According to r²SCAN+rVV10, MgSO$_3$·5H$_2$O (P1, triclinic) has a B$_0$ of 36 GPa.
According to r2SCAN, pyroxene-type BiGaO$_3$ has a B$_0$ of 94 GPa.